compound; space group; method; energy of formation [eV per atom]
Zn6Mn4Mg2K3P9; Cm; r²SCAN; -0.54